Computed values

[r2SCAN+rVV10] dried amorphous SiO2, with strained, exposed Si and 1.4 free OH per nm², reaction O-H* + PCl3 → O-PCl2* + HCl, 1.45 nm² cell (remark: one patch of a glass that a learned potential made; the slab has a lower form): QTAIM charge of the reacting O atom at the transition state = -1.41 e, QTAIM charge of the reacting H atom at the transition state = 0.64 e, QTAIM charge of the reacting P atom at the transition state = 1.48 e, QTAIM charge of the reacting Cl atom at the transition state = -0.53 e
[ωB97M-V//r2SCAN+rVV10] amorphous HfO₂ surface bearing 6.7 OH groups per nm², reaction O-H* + Hf(MeCp)2Me(OMe) → O-Hf(MeCp)2Me* + MeOH (Hf(MeCp)2Me(OMe) = methoxo(methyl)bis(methylcyclopentadienyl)hafnium) at a full inhibitor layer of butanethiol (bound by BuSH + OH* → C4H9S* + H2O; 3.3 per nm²), 1.19 nm² supercell (remark: not checked against measurements; a surface atom is drawn up, over an unknown barrier; one patch of a glass that a learned potential made): reaction energy to the adsorbed products, relative to the separated reactants = 0.25 eV
[HSE06] zinc selenide, substitutional Cr on the Zn site (Cr_Zn) (remark: this method missed its lab check on levels): zero-phonon line for electron capture in charge state +1 = 1.93 eV, relaxation energy for electron capture in charge state +1 = 0.37 eV, ⟨ħω⟩ (e⁻ capture, initial q = +1) = 24 meV, lower bound on the HR factor for electron capture at charge +1 = 15.5, classical barrier height E_b for radiationless electron capture at defect charge +1 = 1.66 eV, PL band maximum ħω_max for radiative capture of a CBM electron in charge state +1 = 1.56 eV
[transition-state theory on r2SCAN+rVV10] clean ruthenium (0001) surface, tetrakis(dimethylamido)hafnium adsorbed on a full inhibitor layer of pivalic acid (bound by tBuCOOH → C5H9O2* + ½ H2; 3.8 per nm²), 1.57 nm² supercell (remark: not checked against measurements; with estimated vibrations): log10 of the first-order rate constant for molecular desorption in s⁻¹ at 150 °C = 12.3